DFT results

Within vdW-DF2, Ni2PdPtSi2 in P4mm is found to have a volume of 14 Å³ per atom. Sn substituting for In (site 2 of 2) in Y9In3N2 in P-3m1 (1 in 6) was studied in r²SCAN, where its density of states within about 0.4 eV of the Fermi level equals 0.721 states/eV per atom. ordered In0.6Ga0.4P0.4Sb0.6 in R3m was studied in PET-OMAD-S+D3(BJ) (machine-learned potential), where its shear modulus (Hill average) equals 21.88 GPa, its Young's modulus (Hill average) equals 58.00 GPa, its elastic constant C11 equals 84.32 GPa, its elastic constant C12 equals 38.84 GPa, its elastic constant C13 equals 36.74 GPa and its elastic constant C33 equals 108.1 GPa. A neutral interstitial H atom (H_i) in ordered Ga0.375Al0.625P0.25As0.75 in R3m (48-atom supercell, referenced to the pure elements) was studied in MS-PBEl (remark: doubtful: it includes the strain energy of another functional's geometry), where its defect formation energy equals 1.8 eV. Within MACE-MPA-0 (machine-learned potential), Bi6TeO12 in R-3 is found to have a bulk modulus of 86 GPa. Within r²SCAN, a neutral Ni monovacancy (V_Ni) (next to 3 Co, 4 Fe, 3 Ni and 2 Pt) in Ni4Pt3Co2Fe3 in Pm (24-atom host supercell) is found to have a density of states within about 0.4 eV of the Fermi level of 0.616 states/eV per atom, a spin polarisation near the Fermi level of -47.59 %, a net spin moment of the cell of 33.2 μB and a largest spin moment on one atom of 3.188 μB. Within HSE06, Sr4TeSeH4 in P2/m (remark: doubtful) is found to have a mean electron mass of 0.41 electron masses. Within r2SCAN+rVV10, In substituting for Ta in wolframite-type ScTaO4 in P2/c (1 in 8) is found to have a substitution energy of 9.6 eV. Ni9GeSb2 in P4/mmm was studied in PBEsol, where its elastic constant C33 equals 289.0 GPa, its elastic constant C44 equals 90.51 GPa and its Poisson's ratio (Hill average) equals 0.322. Within r2SCAN+SOC, neutral Mg on the Ga site (Mg_Ga) (3-fold site) in Ga9La3Mg2 in C2/m (28-atom supercell, referenced to the pure elements) (remark: doubtful: it includes the strain energy of another functional's geometry) is found to have a defect formation energy of 0.6 eV. A neutral N monovacancy (V_N) (site 6 of 7) in InSc5YN7 in Cm (28-atom host supercell) was studied in r²SCAN, where its calculated widest gap near the Fermi level equals 0.691 eV and its calculated gap between filled and empty levels equals 0.000 eV. The (110) surface of BaCa2Mg in P4/mmm (8.3 Å film) was studied in r2SCAN+SOC, where its work function equals 2.5 eV. Nb3Ti2N5 in C2/m was studied in PET-MAD-S 1.6 (machine-learned potential) (remark: without LO-TO splitting), where its top optical phonon equals 564 cm⁻¹. As substituting for Sb in Ni2SnSb in Pmmn (1 in 8) was studied in PBEsol, where its substitution energy equals 0.1 eV. The (100) surface of tetragonal TlS in I4/mcm (7.7 Å film) was studied in LDA, where its electron affinity equals 4.6 eV. CrWB (100) in Pnma (8.8 Å thick film) was studied in r2SCAN+rVV10, where its surface energy equals 3.9 J/m². Within r²SCAN, the (001) surface of Ti3Nb2C2N3 in I4/mmm (10.8 Å film) (remark: doubtful) is found to have a work function of 3.9 eV. ordered Hf0.6Ti0.4N (001) in I4/mmm (11.0 Å thick film) was studied in r²SCAN, where its work function equals 2.1 eV. A film with its surfaces parallel to the (100) planes of TlHgCl (thickness: approx. 9 Å, indexing: ordered cell, substitution: Br for outermost Cl) was studied in HSE06, where its calculated band gap equals 1.5 eV. A neutral Au monovacancy (V_Au) (10-fold site) in Au5Rb7O2 in Immm (28-atom supercell, referenced to the pure elements) was studied in PBEsol (remark: doubtful: a label or description may not fit the structure that was computed), where its defect formation energy equals 0.7 eV. Within HSE06, a neutral Zn vacancy (site 3 of 7) in MgZn7O8 in Cm (32-atom cell) is found to have a calculated widest gap near the Fermi level of 1.893 eV, a calculated gap between filled and empty levels of 0.312 eV, a net spin moment of the cell of 2 μB and a largest spin moment on one atom of 0.509 μB. Within SOGGA, a neutral Co-on-Ge antisite in Co7Ge in Pmm2 (32-atom cell) is found to have a density of states within about 0.4 eV of the Fermi level of 1.081 states/eV per atom, a spin polarisation near the Fermi level of -56.35 %, a net spin moment of the cell of 43.6 μB and a largest spin moment on one atom of 1.638 μB. A neutral Sc monovacancy (V_Sc) (12-fold site) in Sc2Y2O in P4/mmm (30-atom supercell, referenced to the pure elements) was studied in r²SCAN, where its defect formation energy equals 1.8 eV. Within rVV10, P at the Ge position (P_Ge) (site 2 of 2) in GeNO2 in Pm (site fraction 1/8) (remark: doubtful: the moment doesn't fit the electron count, so bands are partly filled on this k-mesh) is found to have a net spin moment of the cell of 0.555 μB and a largest spin moment on one atom of 0.027 μB. IrLaSiN in P4/nmm was studied in rev-vdW-DF2, where its density of states within about 0.4 eV of the Fermi level equals 0.318 states/eV per atom. Nb substituting for Al in γ′-Ni3Al in Pm-3m (1 in 8) was studied in PBEsol+DMFT, where its largest lasting moment of a d shell in the paramagnet equals 0.143 μB and its largest instantaneous moment of a d shell equals 1.722 μB. Within HSE06, ordered Mg0.5Zn0.5Zr2 in P4/mmm (remark: doubtful: it includes the strain energy of another functional's geometry) is found to have an energy of formation of -0.1 eV per atom. Rh at the Ti position (Rh_Ti) in rutile TiO2 in P42/mnm (site fraction 1/16) was studied in r²SCAN, where its net spin moment of the cell equals 1 μB and its largest spin moment on one atom equals 0.538 μB. Within optB86b-vdW, CdPb3S4 (100) in Imm2 (10.1 Å thick film) is found to have an electron affinity of 4.3 eV. Within PET-OMat-S (machine-learned potential), the (11-20) surface of BaRh2Zn in R-3m (8.8 Å film) is found to have a surface energy of 0.9 J/m². Within HSE06+D3(BJ), Cl at the S position (Cl_S) (site 3 of 4) in ordered SnS1.6Se0.4 in P-3m1 (site fraction 1/24) is found to have a calculated gap between filled and empty levels of 0.000 eV. A neutral As-on-I antisite in TeAsI in P21/m (24-atom cell) was studied in HSE06+D3(BJ), where its calculated widest gap near the Fermi level equals 1.438 eV and its calculated gap between filled and empty levels equals 0.000 eV.